DFT results

* Mg<sub>3</sub>PdO<sub>2</sub>(BO<sub>3</sub>)<sub>2</sub> in C2/m, at 300 kelvin: r2SCAN median speed (heat carriers along the best direction) 3.3 km/s, median lifetime (heat carriers along the best direction) 9.5 ps